Calculated properties

NiMnSe2 [P-3m1], (10-10) facet, top layer Se, then NiMn, from the bulk band edges by DFT-r2SCAN → E_vac − E_CBM 5.20 eV
Pb2O(CO3) [P212121], neutral O vacancy, site 4a at 0.04 0.82 0.07, O-rich by DFT-r2SCAN → unrelaxed defect formation energy 3.94 eV, total magnetic moment change ΔM 0.0 μ_B
Rb2CrF5 [Pnma], (1 0 0) facet, top layer Rb (out of RbCr), then 2 F, F, Cr (out of RbCr), Rb2F4 and RbCr, from the bulk band edges by r2SCAN+U → valence band maximum below the vacuum level 5.77 eV
rhombohedral holmium oxyfluoride, (10-11) facet, top layer F, then Ho by DFT-r2SCAN → perpendicular relaxation of the outermost fluorine atoms away from the slab's central plane 0.03 angstrom
wurtzite gallium(III) nitride [P63mc], complex formed by a Fe-for-Ga substitution and a Ge-for-Ga substitution (FeGa–GeGa) by DFT-r2SCAN → charge-state transition level (+/0) referenced to the VBM 1.98 eV
V2WO8 [Cm], Si on V's site, site 2a at 0.38 0 0.21 by DFT-HSE06 (remark: further charges may be stable) → charge-state transition level (2+/-) referenced to the VBM 1.70 eV, charge-state transition level (2+/-) under the CBM 0.96 eV
spinel Ni3O4 by r2SCAN+U → volume per atom 9.8 Å3/atom
Li4Ta3NbO12 [R3], N on O's site, site 9b at 0.05 0.34 0.61 by r2SCAN with HSE06 band edges → emission bandwidth at 300 K for electron capture by a center of charge 0 0.74 eV